Computed values

BaYZn₂Ge₂ (P6₃/mmc) was studied in DFT (r2SCAN), where its ρ equals 5.88 g/cm³, its formation energy with respect to competing phases equals 28 meV/atom, its cohesion energy equals 3.47 eV atom⁻¹ and its DOS(EF) equals 0.37 per eV per atom. Within DFT (r2SCAN), HfReSi (P-62m) is found to have a r2SCAN electron-phonon resistivity at 300 K in the lowest-resistivity direction of 25.20 μΩ cm, a ρ_max/ρ_min over crystal directions in r2SCAN of 3.15, a phonon-limited resistivity at 77 K from the Ziman formula (r2SCAN) of 6.01 μΩ cm, a r2SCAN phonon-limited TCR at 300 K of 0.384 % per K, a τ_Drude (300 K, r2SCAN) of 18.8 fs and an unscreened plasma frequency ωp from the r²SCAN functional of 2.37 eV. Eu-123 (Ba₂EuCu₃O₇) was studied in DFT (r2SCAN), where its bulk modulus equals 124 GPa. Within DFT (r2SCAN), La₃Ni₂B₂N₃ (I4/mmm) is found to have a ρ of 7.06 g/cm³, a formation energy with respect to competing phases of 14 meV/atom, a cohesion energy of 5.93 eV atom⁻¹ and a DOS(EF) of 0.35 per eV per atom. As measured, it has a density of 6.942 g/cm³ (tetragonal, calculated from X-ray cell). Ge5Te6 (R-3m) was studied in hybrid DFT (HSE06), where its ρ equals 6.17 g/cm³ and its formation energy with respect to competing phases equals 53 meV/atom. Within DFT (r2SCAN), the CuPt-ordered Ga₀.₅Al₀.₅As(011̄5) surface (remark: may be polar) is found to have a surface energy γ of 1.05 J/m2. Sc₅AsTe₅ (C2/m) was studied in r2SCAN, with independent particles, where its Im(ñ) of the film at 365 nm equals 1.77 and its film n at 365 nm equals 2.76. Within r2SCAN+rVV10, pyrite-type magnesium ditelluride (Pa3̄) is found to have a ρ of 5.31 g/cm³, a formation energy with respect to competing phases of -27 meV/atom and a cohesion energy of 2.97 eV atom⁻¹. Within DFT (r2SCAN), the (170) surface of Zr2CuGe4 (Cmcm) is found to have a surface energy γ of 1.44 J/m2. Within DFT (r2SCAN), ScWC₂ (R3̄m) is found to have a ΔEf of -0.48 eV atom⁻¹. MgZr2N3 (Pnma) was studied in DFT (r2SCAN), where its shear modulus G equals 168 GPa and its elastic modulus (E) equals 404 GPa. Lu₅SbTe₅ (C2/m) was studied in anisotropic Eliashberg theory in r2SCAN, where its superconducting transition temperature from anisotropic Eliashberg theory with the r2SCAN functional equals 0.0 K.